LiBaAuBiP (P4/nmm) | DFT (PBEsol) | room-temperature resistivity: 30 μΩ cm
LaAlSi (P6_3/mmc) | DFT (PBEsol) | room-temperature resistivity: 29 μΩ cm